Compound  Symmetry  Method  Bulk elastic modulus [GPa]
AuAg2Sn  Pmm2, #25  PET-OMAD-S (machine-learned potential)  96
Hf2WRuN4  Pmmm, #47  PET-OMat-S (machine-learned potential)  263